Formula & Space group & System & Functional & Remark & Result \\
\hline
AuSnSb & P3m1, #156 & neutral antimony vacancy, 27-site supercell, all Δμ = 0 relative to the elemental phases & r²SCAN+D3(BJ) & doubtful: it includes the strain energy of another functional's geometry & energy of formation 1.09 eV \\
Ti$_{5}$Si$_{3}$O & P6$_{3}$/mcm, #193 & - & GGA-PBEsol & - & formation energy -1.34 eV/atom \\
RbLiCl$_{2}$ & Cmcm, #63 & neutral antisite chlorine on the lithium sublattice, simulation box of 48 atoms & evGW@r²SCAN & - & calculated HOMO-LUMO energy gap ΔE$_{HL}$ 6.241 eV \\
Li$_{2}$PtO$_{3}$ & C2/m, #12 & - & SevenNet-0+D3(BJ) (machine-learned potential) & - & formation energy -1.41 eV/atom \\